Task: estimate the HSE result for a H interstitial defect complexed with a substitutional Zn dopant in diamond cubic silicon (net spin moment: 1 μB for charge 0, 0 μB for charge -1) (remark: such values missed their lab check).
Answer: 1D effective phonon energy ħΩ, charge 0, 0/-1 CCD 24 meV, reorganisation energy λ for q = -1, starting at the q = 0 equilibrium geometry 0.15 eV, HR factor, q = -1, starting at the q = 0 geometry 5.3, 1D effective phonon energy ħΩ, charge -1, 0/-1 CCD 29 meV and emission bandwidth at 0 K for electron capture by a center of charge 0 0.16 eV

Q: What does HISS give for Hf-site Sn in baddeleyite-type hafnium oxide (net spin moment: 1 μB for charge +1, 0 μB for charge 0) (remark: such values missed their lab check)?
A: The 1D effective phonon energy ħΩ, charge +1, +1/0 CCD is 27 meV, the reorganisation energy λ for q = 0, starting at the q = +1 equilibrium geometry is 1.43 eV, the HR factor, q = 0, starting at the q = +1 geometry is 43, the 1D effective phonon energy ħΩ, charge 0, +1/0 CCD is 29 meV and the emission bandwidth at 0 K for electron capture by a center of charge +1 is 0.56 eV.

Task: estimate the r²SCAN result for Zn on Si's site in alpha-quartz SiO2 (space group P3221) (net spin 1 μB at charge +1 and 0 μB at charge 0, in a metastable form at charge +1) (remark: it has rearranged away from the named sites; the same atoms are lower as another defect; the spin is unsure; one vibration describes it poorly; such values missed their lab check).
Answer: 1D effective phonon energy ħΩ, charge +1, +1/0 CCD 15 meV, HR factor, q = 0, starting at the q = +1 geometry 49, 1D effective phonon energy ħΩ, charge 0, +1/0 CCD 14 meV and emission bandwidth at 0 K for electron capture by a center of charge +1 0.51 eV

Task: estimate the DD-r2SCAN result for Al on In's site in bixbyite In2O3 (space group Ia-3) (on the In site with 6 O neighbours at a mean 2.18 Å, net spin 1 μB at charge +1 and 0 μB at charge 0, in a metastable form at charge +1) (remark: such values missed their lab check).
Answer: 1D effective phonon energy ħΩ, charge +1, +1/0 CCD 28 meV, reorganisation energy λ for q = 0, starting at the q = +1 equilibrium geometry 1.36 eV, HR factor, q = 0, starting at the q = +1 geometry 36, 1D effective phonon energy ħΩ, charge 0, +1/0 CCD 35 meV and emission bandwidth at 0 K for electron capture by a center of charge +1 0.54 eV

Q: What does HISS give for a H interstitial defect complexed with Zn-site Li in IGZO (InGaZnO4) (space group P2/m) (ordered cation arrangement, net magnetization 1 μB (q = +1), 0 μB (q = 0)) (remark: such values missed their lab check)?
A: The 1D effective phonon energy ħΩ, charge +1, +1/0 CCD is 31 meV, the reorganisation energy λ for q = 0, starting at the q = +1 equilibrium geometry is 1.40 eV, the HR factor, q = 0, starting at the q = +1 geometry is 36, the 1D effective phonon energy ħΩ, charge 0, +1/0 CCD is 35 meV and the emission bandwidth at 0 K for electron capture by a center of charge +1 is 0.56 eV.

Task: estimate the DD-r2SCAN result for Zr-site Co in monoclinic zirconia (net spin moment: 5 μB for charge +2, 4 μB for charge +1) (remark: the same atoms are lower as another defect; the spin is unsure; such values missed their lab check).
Answer: 1D effective phonon energy ħΩ, charge +2, +2/+1 CCD 35 meV, reorganisation energy λ for q = +1, starting at the q = +2 equilibrium geometry 1.26 eV, HR factor, q = +1, starting at the q = +2 geometry 29, 1D effective phonon energy ħΩ, charge +1, +2/+1 CCD 39 meV and emission bandwidth at 0 K for electron capture by a center of charge +2 0.57 eV

Q: What does DD-r2SCAN give for Ga-site Cd in wurtzite gallium nitride (net spin moment: 1 μB for charge 0, 0 μB for charge -1) (remark: such values missed their lab check)?
A: The 1D effective phonon energy ħΩ, charge 0, 0/-1 CCD is 31 meV, the reorganisation energy λ for q = -1, starting at the q = 0 equilibrium geometry is 0.50 eV, the HR factor, q = -1, starting at the q = 0 geometry is 11, the 1D effective phonon energy ħΩ, charge -1, 0/-1 CCD is 39 meV and the emission bandwidth at 0 K for electron capture by a center of charge 0 is 0.40 eV.